Calculated properties

r2SCAN+rVV10 predicts that Ti<sub>3</sub>C<sub>2</sub>Si [P6<sub>3</sub>/mmc, #194] (at 3 GPa) has an electronic density of states near the Fermi level (within about 0.4 eV) of 0.295 states/eV per atom.